| compound | system | method | remark | result |
|---|---|---|---|---|
| amorphous In-Zn oxide (In:Zn = 1:1) | O atom (neighbours Zn at 1.95 Å (which has 3 O), In at 2.06 Å (4 O), In at 2.12 Å (5 O); 2.58 Å from the defect) at interstitial H (charge -1; as H on metal; nearest metals Zn at 1.6 Å, In at 2.1 Å, In at 2.3 Å, Zn at 2.6 Å and Zn at 3.1 Å) | r²SCAN | such values missed their lab check; a learned potential made the glass; usually not the lowest form at this charge; includes a lasting rearrangement of the glass | C_Q(¹⁷O) 4.42 MHz; η_Q 0.16 |
| the aqueous cleavage of the Si-O bond of Si(OH)-O at a corner of the prism Si6O9, on the edge between its two triangles, whose other corners bear H (a cluster model of SiO2) by HF | 3 further explicit waters, etchant at 1 mol/L, associative path | ωB97M-V/SMD//B3LYP-D4 | this method missed its lab check | electronic energy ΔE of the product complex referenced to the free reactants -45.9 kJ mol⁻¹ |
| amorphous indium gallium zinc oxide with an atomic ratio of In:Ga:Zn = 1:1:2 | Zn atom (bonded to 4 O at 1.92 to 2.05 Å), sample 1, generated by quenching, no defect introduced | HSE06 on r²SCAN geometries | such values missed their lab check; a learned potential made the glass | ⁶⁷Zn NMR quadrupolar coupling parameter C_Q 31.7 MHz |
| gas-phase dissociation Ti(SiMe3)Cl3 → Ti(SiMe3)Cl2 + Cl | - | ωB97M-V//ωB97X-D3(BJ) | not checked against measurements | bond dissociation energy at 0 K 4.39 eV |
| ZnO | Co_Zn, charge +1, spin 2, about Cs symmetry, nucleus: Co with 4 O at 1.86 to 1.89 Å, part of the defect and with the most spin | r²SCAN on HSE06 geometries | - | N↑ − N↓ in the atom's Voronoi cell 2.997 electrons |
| NiSi-on-NiSi(111) thermal ALD (Ni/Si-terminated starting surface, Ni(PF3)4 pulse then SiH2Cl2 pulse) | doses: 10 Pa for 2 s then 100 Pa for 10 s, with 5 s purges | a mean-field microkinetic model on rev-vdW-DF2 (worse than guessing on published processes) | this model missed its lab check; no growth of NiSi; that may be false, as this functional puts deposition too far uphill | net number of Ni atoms deposited per unit area per cycle at 100 °C 0.00 atoms/nm²; net number of Si atoms deposited per unit area per cycle at 100 °C 0.00 atoms/nm²; net number of Ni atoms deposited per unit area per cycle at 200 °C 0.00 atoms/nm²; net number of Si atoms deposited per unit area per cycle at 200 °C 0.00 atoms/nm²; net number of Ni atoms deposited per unit area per cycle at 300 °C 0.00 atoms/nm²; net number of Si atoms deposited per unit area per cycle at 300 °C 0.00 atoms/nm² |
| methylated amorphous SiO2 (a model of SiOCH), with 2.8 Si-CH3 and 1.4 OH per nm², carrying the product of O-H* + Ru(C6H6)(chd) → O-Ru(C6H6)(chd·H)* | reaction Ru(C6H6)(chd·H)* + H2 → Ru(chd·H)(H2)* + C6H6 (with further changes of bonds), 1.45 nm² cell, gas at 10 Pa | transition-state theory on HSE06-D3(BJ)//r²SCAN+rVV10 | not checked against measurements; a lower path may exist; one patch of a glass that a learned potential made; other bonds change too; the slab may have a lower form | log₁₀ of the net reaction rate per surface site (s⁻¹) at 150 °C, side reactions ignored -8.0; log₁₀ of the net reaction rate per surface site (s⁻¹) at 250 °C, side reactions ignored -5.6; log₁₀ of the net reaction rate per surface site (s⁻¹) at 350 °C, side reactions ignored -4.0; log₁₀ of the net reaction rate per surface site (s⁻¹) at 450 °C, side reactions ignored -2.8 |
| amorphous indium gallium zinc oxide with an atomic ratio of In:Ga:Zn = 1:1:4 | In atom (neighbours O at 2.06, 2.08 and 2.08 Å; nearest metal Zn at 3.07 Å; 1.89 Å from the defect) with the most spin in its sphere at an O vacancy holding one H (charge 0; as H on metal; the missing O was bonded to 2 In and 2 Zn; nearest metals In at 1.9 Å, In at 2.2 Å, Zn at 2.3 Å, Zn at 2.5 Å and In at 3.5 Å) | HSE06 on r²SCAN geometries | not checked against measurements; a learned potential made the glass; it may ionize in a larger cell; this method's Ga and In couplings were 30 to 70% too small in two measured radicals; the isotropic part lacks core polarization; this form is never the stable one in HSE06 | isotropic part of the ¹¹⁵In hyperfine tensor 2503 MHz; principal value of A(¹¹⁵In) with the smallest magnitude 2415 MHz; second-strongest principal hyperfine coupling to the indium-115 nucleus 2421 MHz; ¹¹⁵In hyperfine coupling tensor principal component (largest in magnitude) 2672 MHz |
| CCCCC* on Si-terminated PtSi(011) (setting with b < a < c) | - | RPBE//rev-vdW-DF2 | the same calculation in rev-vdW-DF2 missed its lab check | energy of formation from CH4(g) and H2(g) 11.28 eV |
| gas-phase DEA pathway of Mo(CO)5(OH2) with Mo(CO)4(OH2)⁻ as the ionic fragment and CO as the neutral fragment | - | B2GP-PLYP-D3(BJ)//ωB97X-D3(BJ) | not checked against measurements | thermochemical threshold at 0 K 0.37 eV |
| the aqueous cleavage of the Zn-O bond of Zn(OH)(H2O)2-OSn(OH)3 (a cluster model of an oxide of In, Ga, Zn or Sn, such as IGZO or ITO) by HF | 3 further explicit waters, etchant at 1 mol/L, a path on which the metal first binds the new group | r²SCAN-D4/SMD//B3LYP-D4 | this method missed its lab check; the metal has fewer neighbors than in many solids, so may react far more easily than its film; the metal may hold too few waters; ωB97M-V's barriers on metals are below measured ones; forms with a further bridge, which can be much lower, were left out | effective activation Gibbs energy at 25 °C (maximum rise above the lowest preceding minimum, reactants included) 43.5 kJ mol⁻¹; log10 k (Eyring, per bond, k in s⁻¹, 25 °C, 1 M etchant) 5.2 |
| the reaction cymene* → cyclo[C(CH(CH2)(CH3))CHCHC(CH3)CHCH]* + H* on Ru(10-15) | cymene: p-cymene | harmonic transition-state theory on optB88-vdW//rev-vdW-DF2 | the same calculation in rev-vdW-DF2 missed its lab check on barriers | log₁₀ of the forward rate constant k_f (s⁻¹) at 200 °C 9.3; log₁₀ of the forward rate constant k_f (s⁻¹) at 300 °C 10.0; log₁₀ of the forward rate constant k_f (s⁻¹) at 400 °C 10.5; log10 k_b (s⁻¹ per site, unit coverages) at 300 °C 5.6; log10 γ at 300 °C, γ = reaction probability per gas-surface collision 0.0 |